Crystal; Space group; System; Method; Remark; Result
hexagonal SrCuSb(11-20) slab; No. 194; slab thickness = 4.5 Å; optPBE-vdW; -; electron affinity 3.06 eV
tetragonal LaAuZn2Ge; No. 107; -; AM05; -; N(E) within ~0.2 eV of E_F 0.412 states/eV per atom
cubic MgIrRhAl(110) slab; No. 216; slab thickness = 8.5 Å; HSE12s; -; work function φ 4.40 eV
UFeGa; P-62m; -; DFT (r2SCAN); doubtful; heat of formation -0.16 eV per atom